DFT results

Crystal  Symmetry  Functional  Modulus of rigidity (G) [GPa]  Modulus of elasticity in tension [GPa]
CsHf12B16Sb8  P-3m1  r2SCAN+rVV10  35  89
CsGaTi2O6  Immm  r2SCAN+rVV10  32  85